First-principles data

Task: estimate the PBE0+SOC result for Ag2Ga2SeSTe2 (C2).
Answer: V/N 26.9 A^3/atom

Task: estimate the PET-OMat-S (machine-learned potential) result for Mg2Hg4Se5Te (No. 156).
Answer: elastic constant C44 12.45 GPa, Poisson's ratio (Hill) 0.343, v_L (polycrystal) 3.062 km/s, polycrystalline shear wave velocity 1.497 km/s and θ_D from elastic constants 160.2 K

Q: What does SOGGA give for Pd7Sb (Fm-3m) (remark: without LO-TO splitting)?
A: The highest optical phonon frequency at Γ is 233 cm-1.

Q: What does DFT (PBEsol) give for NbMoSi4 (No. 12) (at 6 GPa)?
A: The V/N is 13.5 A^3/atom.